## Al2CO [R-3m], (10-10)-plane biaxial strain: +1.5%
r2SCAN results
strain perpendicular to the (10-10) plane: -0.714 %

## VFe4AlSi2 [R-3m], (10-10)-plane biaxial strain: -2.25%
HSE06 results
strain perpendicular to the (10-10) plane: 1.302 %

## Hg2Zn3S2Te3 [R3m], -0.5% biaxial strain in the (10-10) plane
r2SCAN results
strain perpendicular to the (10-10) plane: 0.522 %

## Ti6SeO5 [P-62m], +2% biaxial strain in the (10-10) plane
r2SCAN results
strain perpendicular to the (10-10) plane: -1.246 %

## InAl4N2P3 [R3m], (10-10)-plane biaxial strain: +1%
r2SCAN results
strain perpendicular to the (10-10) plane: -0.756 %

## delafossite AgAlO2 [R-3m], (10-10)-plane biaxial strain: -0.75%
r2SCAN results
strain perpendicular to the (10-10) plane: 0.376 %

## ordered In0.6Al0.4As0.6Sb0.4 [R3m], (10-10)-plane biaxial strain: -1.5%
r2SCAN results
strain perpendicular to the (10-10) plane: 1.123 %

## GeC [R-3m], -1.5% biaxial strain in the (10-10) plane
r2SCAN results
strain perpendicular to the (10-10) plane: 0.420 %

## GeSb2Se2Te2 [R-3m], -2% biaxial strain in the (10-10) plane
r2SCAN results
strain perpendicular to the (10-10) plane: 2.014 %